* CO adsorbate on a dried a-SiO₂ slab with strained, exposed Si and 1.4 free OH groups/nm², coverage 0.69 per nm², reacted: its C on 1 O and 1 Si, inserted into a surface bond, and in the surface 1 Si-O bond opened: HSE06-D3//r2SCAN+rVV10 (remark: the same calculation in r2SCAN+rVV10 missed its lab check; one small patch, and a learned potential made the glass; the surface is metastable, as it has a lower form; other products may be lower) reaction energy for chemisorption from the gas, with reaction at the surface (negative = exothermic) -0.74 eV
* OH adsorbed on Cl-terminated Si(100)-(2×1) with one Cl per dimer atom, coverage 0.85 per nm², reacted: its O on 2 Si, inserted into a surface bond, and in the surface 1 Si-Si bond opened: r2SCAN+rVV10 (remark: not checked against measurements; electrons probably enter the slab's conduction band, so it's sensitive to the cell and method; other products may be lower) reaction energy for chemisorption from the gas, with reaction at the surface (negative = exothermic) -2.86 eV
* SiF₄ on fluorinated m-HfO₂(001) (7.6 bridging F/nm²), coverage 0.95 per nm², reacted: split into SiF3 (on Hf and O) and F (on Hf), 1 Si-F bond opened: HSE06-D3//r2SCAN+rVV10 (remark: not checked against measurements; one of several forms of this termination; the surface is metastable, as it has a lower form; other products may be lower) reaction energy for chemisorption from the gas, with reaction at the surface (negative = exothermic) -1.44 eV
* adsorbed HBr on a bare α-Al₂O₃ (0001) surface, coverage 0.73 per nm², reacted: split into Br (on Al) and H (on O), 1 Br-H bond opened: ωB97M-V//r2SCAN+rVV10 (remark: not checked against measurements) reaction energy for chemisorption from the gas, with reaction at the surface (negative = exothermic) -2.21 eV
* GaCl₃ on an initially clean (110) surface of RuAl, coverage 1.00 per nm², reacted: split into GaCl (on Ru) and 2 × Cl (on Al and Ru), 2 Ga-Cl bonds opened: rev-vdW-DF2 (remark: the same calculation in r2SCAN+rVV10 missed its lab check; counts from the monomer, though the vapour can be largely dimers) reaction energy for chemisorption from the gas, with reaction at the surface (negative = exothermic) -3.64 eV
* SiH2Cl2 adsorbed on hydroxylated wurtzite ZnO(10-10), with 3.0 terminal OH, 3.0 bridging OH and 3.0 H2O per nm², coverage 0.75 per nm², reacted: split into SiOH3Cl (with OH from the surface, unbound) and Cl (on Zn), 1 Si-Cl bond opened: RPBE-D3//r2SCAN+rVV10 (remark: not checked against measurements; other products may be lower) reaction energy for chemisorption from the gas, with reaction at the surface (negative = exothermic) -1.40 eV
* adsorbed CH₂ on hydroxylated anatase-TiO₂(001), 4.7 terminal OH/nm², coverage 0.78 per nm², reacted: CH3 (with H from the surface, on O): ωB97M-V//r2SCAN+rVV10 (remark: not checked against measurements; the real surface's reconstruction is left out; other products may be lower) reaction energy for chemisorption from the gas, with reaction at the surface (negative = exothermic) -3.72 eV
* SiH₄ + bare diamond(100)-(2×1) symmetric-dimer system, coverage 0.99 per nm², reacted: split into SiH3 (on C) and H (on C), 1 Si-H bond opened: RPBE-D3//r2SCAN+rVV10 (remark: the same calculation in r2SCAN+rVV10 missed its lab check; other products may be lower) reaction energy for chemisorption from the gas, with reaction at the surface (negative = exothermic) -3.65 eV
* MeSH adsorbed on W(110), with half a layer of O in threefold hollows (2×1), coverage 0.88 per nm², reacted: split into CH3S (on W) and H (on W), 1 S-H bond opened: vdW-DF2 (remark: not checked against measurements; other products may be lower) reaction energy for chemisorption from the gas, with reaction at the surface (negative = exothermic) -1.47 eV
* atomic O on the (101̄0) face of β-Si₃N₄ with 4.5 NH₂ and 4.5 NH per nm², coverage 0.76 per nm², reacted: NOH2 (with NH2 from the surface, on Si): HSE06-D3//r2SCAN+rVV10 (remark: not checked against measurements; other products may be lower) reaction energy for chemisorption from the gas, with reaction at the surface (negative = exothermic) -3.27 eV
* HfCl₄ on the 2×1 Ge(100) surface, each dimer half OH- and half H-terminated, with the OH ends all on one side of the row, coverage 0.78 per nm², reacted: split into HfOHCl3 (with OH from the surface, on O) and Cl (on Ge), 1 Hf-Cl bond opened: ωB97M-V//r2SCAN+rVV10 (remark: not checked against measurements; other products may be lower) reaction energy for chemisorption from the gas, with reaction at the surface (negative = exothermic) -1.90 eV
* WCl₆ on Ru(0001) precovered with 0.25 ML O in hcp sites, (2×2) cell, coverage 0.99 per nm², reacted: split into WCl4 (on O and Ru) and 2 × Cl (on Ru), 2 W-Cl bonds opened: r2SCAN+rVV10 (remark: not checked against measurements) reaction energy for chemisorption from the gas, with reaction at the surface (negative = exothermic) -6.18 eV
* atomic H adsorbed on GaN(0001), with H on three in four of the top Ga atoms, coverage 0.95 per nm², reacted: H2 (with H from the surface, unbound): RPBE-D3//r2SCAN+rVV10 (remark: not checked against measurements; the slab has an unscreened polarization field; other products may be lower) reaction energy for chemisorption from the gas, with reaction at the surface (negative = exothermic) -1.30 eV
* AlMe2(OiPr) adsorbed on Mo(110), with half a layer of O in threefold hollows (2×1), coverage 0.89 per nm², reacted: split into AlC4H10O (on Mo and O) and CH3 (on Mo), 1 Al-C bond opened: vdW-DF2 (remark: not checked against measurements; counts from the monomer, though the vapour can be largely dimers; other products may be lower) reaction energy for chemisorption from the gas, with reaction at the surface (negative = exothermic) -2.24 eV
* AlMe3 adsorbed on TiN(111), with a full layer of O in the places of the next N, coverage 1.08 per nm², reacted: split into AlC2H6 (on O) and CH3 (on Ti), 1 Al-C bond opened: rev-vdW-DF2 (remark: not checked against measurements; an idealized termination; counts from the monomer, though the vapour can be largely dimers; other products may be lower) reaction energy for chemisorption from the gas, with reaction at the surface (negative = exothermic) -1.40 eV
* CF adsorbed on hydroxylated monoclinic ZrO2(-111), with 4.5 bridging OH per nm², coverage 0.75 per nm², reacted: split into CO (with O from the surface, on Zr) and F (on Zr), 1 C-F bond opened: r2SCAN+rVV10 (remark: not checked against measurements; other products may be lower) reaction energy for chemisorption from the gas, with reaction at the surface (negative = exothermic) -3.69 eV